Calculated properties

Formula, Space group, Case, Theory, Remark, ΔE_sub [eV]
Sc₄SiS₃, "I4/mmm, tetragonal", "Te_S defect (site 1 of 2), substituted fraction x = 1/12", LDA, doubtful: it includes the strain energy of another functional's geometry, 2.6